Simulation summary

Lu₁₆Zr₁₅O₅₁(PO₄)N in Pm, #6 / r2SCAN / formation energy -3.60 eV/atom
Ac₂FeAlO₆ in Fm3̄m, #225 / r2SCAN+U / volume 12.1 Å³/atom
V4Mn2CoSi in R-3m, (11-20) surface / r2SCAN / surface energy 2.11 J/m2
(101)-oriented Y₃InS surface in Pnma, #62 / r2SCAN+rVV10 / surface energy 1.21 J/m2
LiSr2IrO6 in I4/m / HSE06 / calculated least direct gap 0.61 eV / density 6.42 g/cm³ / energy above competing phases 34 meV/atom
AuAl in Pnma, #62, H interstitial / r2SCAN / change of the cell's net moment with one H atom added 0.00 μB
(103)-oriented La₂Sb surface in I4/mmm, #139 / r2SCAN+rVV10 / work function 3.25 eV
NbRhSi in Pnma, #62 / revTPSS / density 8.56 g/cm³ / states at Fermi level 0.21 per eV per atom